DFT results

With DFT (r2SCAN), we obtain for an O atom (bonded to 1 In and 2 Ga; 3.04 Å from the defect) at interstitial H (charge -1; as a hydroxyl; nearest metals Ga at 2.4 Å, Ga at 2.6 Å, Zn at 2.9 Å, In at 2.9 Å and Zn at 3.0 Å) in amorphous InGaZnO₄ (remark: not checked against measurements; a learned potential made the glass; it may ionize in a larger cell; metals trap two of the electrons, and in HSE06 such forms are almost never as stable as charge +1; includes a lasting rearrangement of the glass; without the cell's charged background, about 0.2 eV higher per unit of positive charge; with the core hole its sign may differ) an initial-state O 1s binding-energy shift (relative to its element's mean in the defect-free film) of 0.22 eV and an initial-state O 1s binding-energy shift (relative to the same atom without the defect) of 0.30 eV.